Calculated properties

Compound, Case, Method, Remark, Result
non-crystalline In–Ga–Zn oxide with [In]:[Ga]:[Zn] = 2:3:1, "O atom (bonded to 2 In, 1 Ga and 1 Zn; to 1 In, 1 Ga and 1 Zn without the defect; 3.20 Å from the defect) at an O vacancy (charge 0; the missing O was bonded to 1 In, 1 Ga and 2 Zn; nearest metals Ga at 1.3 Å, Zn at 1.8 Å, Zn at 1.9 Å, In at 2.4 Å and In at 3.3 Å)", DFT (r2SCAN), such values missed their lab check; a learned potential made the glass, ¹⁷O quadrupolar coupling constant C_Q 3.54 MHz; asymmetry parameter of the nuclear quadrupole interaction 0.83
amorphous ternary oxide containing gallium and zinc in a mole ratio of 1 to 1, "O atom (bonded to 2 Ga and 1 Zn; 2.75 Å from the defect) at an O vacancy with one H 2.2 Å away (charge -1; as H on metal; the missing O was bonded to 1 Ga and 3 Zn; the metals nearest to the vacant site are Zn at 1.5 Å, Zn at 1.9 Å, Zn at 2.1 Å, Ga at 2.3 Å and Ga at 3.4 Å)", DFT (r2SCAN), such values missed their lab check; a learned potential made the glass; the structure isn't a minimum in HSE06; metals trap two of the electrons, ¹⁷O quadrupolar coupling constant C_Q 5.12 MHz; asymmetry parameter of the nuclear quadrupole interaction 0.88
amorphous In-Ga oxide (In:Ga = 2:1), "O atom (bonded to 2 In and 2 Ga; 2.57 Å from the defect) at an O vacancy holding one H (charge -1; as H on metal; the missing O was bonded to 2 In and 1 Ga; nearest metals Ga at 1.5 Å, In at 2.0 Å, In at 2.6 Å, In at 3.2 Å and Ga at 3.2 Å)", LAK on r²SCAN geometries, "such values missed their lab check; a learned potential made the glass; it may ionize in a larger cell; metals trap two of the electrons, and in HSE06 such forms are almost never as stable as charge +1", ¹⁷O quadrupolar coupling constant C_Q 1.99 MHz
amorphous ternary oxide containing gallium and zinc in a mole ratio of 2 to 1, "O atom (bonded to 1 Ga and 3 Zn; 3.48 Å from the defect) at interstitial H (charge -1; as a hydroxyl; nearest metals Ga at 2.4 Å, Zn at 2.6 Å, Zn at 2.7 Å, Zn at 3.1 Å and Ga at 3.2 Å)", LAK on r²SCAN geometries, such values missed their lab check; a learned potential made the glass; metals trap two of the electrons, ¹⁷O quadrupolar coupling constant C_Q -1.38 MHz
amorphous ternary oxide containing indium and zinc in a mole ratio of 1 to 3, "O atom (bonded to 2 In and 2 Zn at 1.99 to 2.27 Å), non-defective cell, melt-quench realization 6", HSE06 on r²SCAN geometries, such values missed their lab check; a learned potential made the glass, ¹⁷O quadrupolar coupling constant C_Q 2.57 MHz
amorphous In-Ga-Zn oxide (In:Ga:Zn = 1:1:2), "O atom (bonded to 1 In, 1 Ga and 2 Zn; 3.08 Å from the defect) at an O vacancy holding two H (charge 0; as two H on metals; the missing O was bonded to 2 In and 2 Zn; nearest metals Zn at 1.8 Å, In at 2.2 Å, In at 2.4 Å, Zn at 2.6 Å and Ga at 3.3 Å)", LAK on r²SCAN geometries, such values missed their lab check; a learned potential made the glass, ¹⁷O quadrupolar coupling constant C_Q -1.52 MHz
amorphous In-Zn oxide (In:Zn = 1:1), "O atom (bonded to 3 In and 1 Zn; 3.78 Å from the defect) at interstitial H (charge +1; as a hydroxyl; nearest metals Zn at 2.5 Å, Zn at 2.5 Å, In at 2.7 Å, In at 3.0 Å and In at 3.0 Å)", DFT (r2SCAN), such values missed their lab check; a learned potential made the glass, ¹⁷O quadrupolar coupling constant C_Q 3.80 MHz; asymmetry parameter of the nuclear quadrupole interaction 0.50
amorphous InGaZnO4 of low density (5.53 g/cm³), "O atom (bonded to 2 In and 1 Ga; 3.88 Å from the defect) at two interstitial H from a split H2 (charge 0; as one H on metal and a hydroxyl; the metals nearest to either H are Zn at 1.7 Å, Zn at 1.7 Å, Zn at 2.3 Å, Ga at 2.4 Å and Ga at 2.6 Å)", HSE06 on r²SCAN geometries, such values missed their lab check; a learned potential made the glass, ¹⁷O quadrupolar coupling constant C_Q 6.11 MHz
amorphous ternary oxide containing indium and gallium in a mole ratio of 1 to 5, "O atom (bonded to 1 In and 2 Ga; 3.95 Å from the defect) at an O vacancy (charge +2; the missing O was bonded to 1 In and 2 Ga; nearest metals Ga at 2.4 Å, Ga at 2.6 Å, In at 2.6 Å, In at 3.0 Å and Ga at 3.1 Å)", HSE06 on r²SCAN geometries, such values missed their lab check; a learned potential made the glass; includes a lasting rearrangement of the glass, ¹⁷O quadrupolar coupling constant C_Q 1.92 MHz
amorphous In-Ga-Zn oxide (In:Ga:Zn = 1:4:1), "O atom (bonded to 1 In and 2 Ga; 3.28 Å from the defect) at an O vacancy holding one H (charge -1; as H on metal; the missing O was bonded to 2 Ga and 1 Zn; nearest metals Zn at 1.6 Å, Ga at 1.7 Å, Ga at 1.9 Å, Ga at 3.2 Å and Ga at 3.2 Å)", HSE06 on r²SCAN geometries, "such values missed their lab check; a learned potential made the glass; metals trap two of the electrons, and in HSE06 such forms are almost never as stable as charge +1", ¹⁷O quadrupolar coupling constant C_Q 5.47 MHz
amorphous ternary oxide containing indium and zinc in a mole ratio of 2 to 1, "O atom (bonded to 4 In; 3.43 Å from the defect) at interstitial H (charge +1; as a hydroxyl; nearest metals Zn at 2.3 Å, In at 2.6 Å, In at 2.7 Å, In at 2.8 Å and In at 3.0 Å)", HSE06 on r²SCAN geometries, "such values missed their lab check; a learned potential made the glass; the sign means little, as η is near 1", ¹⁷O quadrupolar coupling constant C_Q 1.12 MHz
amorphous ternary oxide containing gallium and zinc in a mole ratio of 5 to 1, "O atom (bonded to 3 Ga; 2.56 Å from the defect) at interstitial H (charge -1; as H on metal; nearest metals Ga at 1.7 Å, Zn at 1.7 Å, Ga at 3.0 Å, Ga at 3.1 Å and Ga at 3.2 Å)", LAK on r²SCAN geometries, such values missed their lab check; a learned potential made the glass; usually not the lowest form at this charge; includes a lasting rearrangement of the glass, ¹⁷O quadrupolar coupling constant C_Q 4.76 MHz
non-crystalline In–Ga–Zn oxide with [In]:[Ga]:[Zn] = 4:1:1, "O atom (bonded to 3 In at 2.05 to 2.14 Å), non-defective cell, melt-quench realization 5", DFT (r2SCAN), such values missed their lab check; a learned potential made the glass, ¹⁷O quadrupolar coupling constant C_Q 2.98 MHz; asymmetry parameter of the nuclear quadrupole interaction 0.60
amorphous ternary oxide containing indium and zinc in a mole ratio of 1 to 2, "O atom (bonded to 3 In and 1 Zn; 3.46 Å from the defect) at an O vacancy (charge +2; the missing O was bonded to 2 In and 2 Zn; nearest metals Zn at 2.3 Å, Zn at 2.3 Å, In at 2.7 Å, In at 3.0 Å and Zn at 3.0 Å)", HSE06 on r²SCAN geometries, such values missed their lab check; a learned potential made the glass, ¹⁷O quadrupolar coupling constant C_Q 1.75 MHz
non-crystalline In–Ga–Zn oxide with [In]:[Ga]:[Zn] = 1:3:6, "O atom (bonded to 1 Ga and 3 Zn; 2.88 Å from the defect) at an O vacancy (charge +2; the missing O was bonded to 1 Ga and 3 Zn; nearest metals Zn at 2.3 Å, Zn at 2.5 Å, Zn at 2.6 Å, Ga at 2.8 Å and Zn at 3.2 Å)", DFT (r2SCAN), such values missed their lab check; a learned potential made the glass; includes a lasting rearrangement of the glass, ¹⁷O quadrupolar coupling constant C_Q -1.14 MHz; asymmetry parameter of the nuclear quadrupole interaction 0.40
Ga2O3 in the amorphous state, "O atom (bonded to 3 Ga; 2.91 Å from the defect) at an O vacancy (charge 0; the missing O was bonded to 3 Ga; nearest metals Ga at 1.6 Å, Ga at 1.7 Å, Ga at 1.8 Å, Ga at 3.2 Å and Ga at 3.4 Å)", HSE06 on r²SCAN geometries, such values missed their lab check; a learned potential made the glass, ¹⁷O quadrupolar coupling constant C_Q 5.81 MHz
amorphous ternary oxide containing indium and gallium in a mole ratio of 1 to 2, "O atom (bonded to 1 In and 2 Ga; to 1 In and 3 Ga without the defect; 3.33 Å from the defect) at an O vacancy holding one H (charge -1; as H on metal; the missing O was bonded to 2 In and 1 Ga; nearest metals In at 1.6 Å, Ga at 1.8 Å, In at 2.5 Å, Ga at 3.1 Å and Ga at 3.3 Å)", LAK on r²SCAN geometries, "such values missed their lab check; a learned potential made the glass; metals trap two of the electrons, and in HSE06 such forms are almost never as stable as charge +1", ¹⁷O quadrupolar coupling constant C_Q 3.23 MHz
non-crystalline In–Ga–Zn oxide with [In]:[Ga]:[Zn] = 3:2:1, "O atom (bonded to 3 In and 1 Ga; 2.83 Å from the defect) at interstitial H (charge -1; as a hydroxyl; nearest metals In at 2.6 Å, Zn at 2.6 Å, In at 2.7 Å, Ga at 2.8 Å and Ga at 3.0 Å)", DFT (r2SCAN), "such values missed their lab check; a learned potential made the glass; it may ionize in a larger cell; metals trap two of the electrons, and in HSE06 such forms are almost never as stable as charge +1; the sign means little, as η is near 1", ¹⁷O quadrupolar coupling constant C_Q -3.58 MHz; asymmetry parameter of the nuclear quadrupole interaction 0.93
non-crystalline In–Ga–Zn oxide with [In]:[Ga]:[Zn] = 10:1:1, "O atom (bonded to 3 In; 1.79 Å from the defect) at interstitial H (charge +1; as a hydroxyl; nearest metals Zn at 2.5 Å, In at 2.8 Å, In at 2.9 Å, In at 3.0 Å and In at 3.0 Å)", DFT (r2SCAN), such values missed their lab check; a learned potential made the glass; the structure isn't a minimum in HSE06; includes a lasting rearrangement of the glass, ¹⁷O quadrupolar coupling constant C_Q -3.96 MHz; asymmetry parameter of the nuclear quadrupole interaction 0.67
amorphous ternary oxide containing indium and zinc in a mole ratio of 5 to 1, "O atom (bonded to 2 In and 2 Zn; to 1 In and 2 Zn without the defect; 3.92 Å from the defect) at an O vacancy (charge +2; the missing O was bonded to 4 In; nearest metals In at 1.8 Å, In at 2.4 Å, In at 2.9 Å, In at 3.0 Å and Zn at 3.2 Å)", LAK on r²SCAN geometries, such values missed their lab check; a learned potential made the glass, ¹⁷O quadrupolar coupling constant C_Q -1.94 MHz
non-crystalline In–Ga–Zn oxide with [In]:[Ga]:[Zn] = 3:1:1, "O atom (bonded to 1 In and 3 Zn; 3.60 Å from the defect) at an O vacancy with one H 4.0 Å away (charge -1; as H on metal; the missing O was bonded to 2 In and 2 Zn; the metals nearest to the vacant site are Ga at 1.6 Å, In at 1.6 Å, Zn at 2.1 Å, Ga at 3.2 Å and Zn at 3.4 Å)", LAK on r²SCAN geometries, "such values missed their lab check; a learned potential made the glass; it may ionize in a larger cell; metals trap two of the electrons, and in HSE06 such forms are almost never as stable as charge +1; the sign means little, as η is near 1", ¹⁷O quadrupolar coupling constant C_Q 0.93 MHz
amorphous ternary oxide containing indium and gallium in a mole ratio of 3 to 1, "O atom (bonded to 4 In; 2.74 Å from the defect) at an O vacancy (charge +2; the missing O was bonded to 3 In; nearest metals In at 2.5 Å, In at 2.6 Å, In at 2.9 Å, Ga at 3.1 Å and In at 3.2 Å)", HSE06 on r²SCAN geometries, such values missed their lab check; a learned potential made the glass; includes a lasting rearrangement of the glass, ¹⁷O quadrupolar coupling constant C_Q -3.30 MHz
non-crystalline In–Ga–Zn oxide with [In]:[Ga]:[Zn] = 2:1:3, "O atom (bonded to 1 In, 1 Ga and 1 Zn at 1.79 to 2.13 Å), non-defective cell, melt-quench realization 3", HSE06 on r²SCAN geometries, such values missed their lab check; a learned potential made the glass, ¹⁷O quadrupolar coupling constant C_Q 4.88 MHz
amorphous In-Ga-Zn oxide (In:Ga:Zn = 5:1:6), "O atom (bonded to 1 In, 1 Ga and 2 Zn; 2.41 Å from the defect) at an O vacancy with one H 2.7 Å away (charge -1; as H on metal; the missing O was bonded to 2 In and 2 Zn; the metals nearest to the vacant site are In at 1.7 Å, Zn at 1.9 Å, In at 2.0 Å, Zn at 2.7 Å and Ga at 3.6 Å)", LAK on r²SCAN geometries, "such values missed their lab check; a learned potential made the glass; it may ionize in a larger cell; metals trap two of the electrons, and in HSE06 such forms are almost never as stable as charge +1", ¹⁷O quadrupolar coupling constant C_Q 2.05 MHz